Computed values

At the r2SCAN meta-GGA level, Al₂GaB₃N₆ in Cm (-1.5% [100] uniaxial strain) shows a theoretical direct band gap of 4.846 eV.